Task: estimate the r²SCAN result for Ru (hcp) sigma-7 (21-30)[0001] symmetric tilt boundary containing Cu (Γ = 1/0.61 atoms/nm²) (remark: only its sign was checked against measurements; the host has moments that may be an artifact).
Answer: Rice-Wang ΔW_sep per solute, no solute migration to a better surface site after cleavage (< 0 embrittling) -0.68 eV and change in work of separation per unit area (solute left in its as-cleaved position) -0.18 J m-2

Task: estimate the GGA-PBEsol result for wurtzite AlN with 41.7% Sc on the cation sublattice, the Sc atoms occupying only every other basal plane (stress: 0, cell: Al28Sc20N48, polarization switching: homogeneous, path: via layered hexagonal) (remark: the same calculation in r2SCAN+rVV10 missed its lab check; real films switch at far lower fields).
Answer: intrinsic coercive field for forward switching, from the steepest slope of the energy path 9.4 MV/cm and intrinsic coercive field from the maximum slope of the switching path, backward 9.4 MV/cm

Q: What does GGA-PBEsol give for an O adatom on bare GaN(10-10) (remark: not checked against measurements)?
A: The adsorption energy referenced to the isolated gas-phase atom (negative if bound) is -3.867 eV.

Task: estimate the ωB97M-V//ωB97X-D3(BJ) result for the gas-phase dissociation SiHCl3⁻ → SiCl3⁻ + H (remark: not checked against measurements).
Answer: ΔE_diss(0 K) 1.32 eV